DFT results

HSE06 on r2SCAN geometries run on amorphous InGaZnO4, In atom (bonded to 6 O; 2.60 Å from the defect) at an O vacancy holding two H (charge +2; as one H on metal and a hydroxyl; the missing O was bonded to 2 In, 1 Ga and 1 Zn; nearest metals In at 2.0 Å, Zn at 2.1 Å, Ga at 2.3 Å, In at 2.8 Å and Zn at 3.2 Å) (remark: such values missed their lab check, which had only other elements; a learned potential made the glass) finished: ¹¹⁵In nuclear quadrupole coupling constant (C_Q) = 196 MHz